Within r²SCAN, Ga₄Pt₂Ba₃ (space group C2/m, #12) is found to have a volume of 26.5 Å³ per atom.